Simulation summary

According to r²SCAN+rVV10, Ba2PdF6(100) grown on CdZnTe2(001) [zincblende (100)] has a work per unit area to separate the interface into two free surfaces of 0.94 J/m2, a shortest distance across the interface of 2.01 angstrom and an interface dipole potential step ΔV of -0.70 eV.